Simulation summary

[hybrid DFT (HSE06)] near-interface In vacancy at Al₂O₃ on In-terminated InP(001), distance into InP from interface 1 of 3.5 Å, interface 1 being the upper (001) face of InP with cation termination, against Al₂O₃, neighbours 4 P (remark: one site in one model; one charge is only metastable; includes a wider rearrangement of the stack; this method missed its lab check): -1/-2 trap level above the InP valence band edge = 1.80 eV, E_CBM(InP) − ε(-1/-2) = -0.48 eV, (-1/-2) charge transition level above the VBM of amorphous Al₂O₃ = 3.55 eV, energy from the -1/-2 transition level up to the amorphous Al₂O₃ CBM = 1.89 eV